Compound & Space group & Case & Functional & Result \\
\hline
NiPd$_{3}$Si$_{4}$ & No. 11 & - & DFT-r2SCAN & rms displacement at 298 K (Si, a) 0.077 Å; rms displacement at 298 K (Si, b) 0.077 Å; rms displacement at 298 K (Si, c) 0.077 Å \\
AgBiF$_{4}$ & No. 123 & n-type carriers & r2SCAN+SOC & Seebeck coefficient at 600 K (doping 1e+18 per cm³) -514 μV/K; Seebeck coefficient at 600 K (doping 1e+19 per cm³) -318 μV/K; Seebeck coefficient at 600 K (doping 1e+20 per cm³) -140 μV/K \\
MgGaAlSe$_{4}$ & No. 82 & temp. 300 K & r2SCAN+rVV10 & median free path (heat carriers) 89 nm; median speed (heat carriers) 2.2 km/s; median lifetime (heat carriers) 35 ps \\
Sr$_{4}$SnO$_{6}$ & No. 167 & - & DFT-r2SCAN & mean phonon frequency (Sr) 141 cm-1; mean phonon frequency (Sn) 213 cm-1; mean phonon frequency (O) 359 cm-1 \\
Li$_{2}$AgSn$_{2}$ & No. 141 & - & DFT-r2SCAN & plasma energy 4.5 eV; root mean square Fermi speed 0.84 ×10⁶ m/s; coupling weighted logarithmic mean phonon energy 13 meV; coupling weighted root mean square phonon energy 19 meV; lambda times mean square phonon energy 110 meV²; phonon energy below which half of lambda lies 16 meV \\
KBe$_{2}$(BO$_{3}$)F$_{2}$ & No. 155 & hole-type charge carriers & HSE06+SOC & Seebeck coefficient at 900 K (doping 1e+18 per cm³) 825 μV/K; Seebeck coefficient at 900 K (doping 1e+19 per cm³) 626 μV/K; Seebeck coefficient at 900 K (doping 1e+20 per cm³) 428 μV/K; Seebeck coefficient at 900 K (doping 1e+21 per cm³) 232 μV/K \\
BeCN2 & I-42d & - & DFT-r2SCAN & rms displacement at 298 K (Be, c) 0.073 Å; rms displacement at 298 K (Be, perpendicular to c) 0.086 Å; rms displacement at 298 K (C, c) 0.066 Å; rms displacement at 298 K (C, perpendicular to c) 0.079 Å; rms displacement at 298 K (N, c) 0.068 Å; rms displacement at 298 K (N, perpendicular to c) 0.089 Å \\
BaVO$_{3}$Cl & No. 62 & n-type carriers & r2SCAN+SOC & Seebeck coefficient at 900 K (doping 1e+18 per cm³) -760 μV/K; Seebeck coefficient at 900 K (doping 1e+19 per cm³) -562 μV/K; Seebeck coefficient at 900 K (doping 1e+20 per cm³) -363 μV/K; Seebeck coefficient at 900 K (doping 1e+21 per cm³) -164 μV/K \\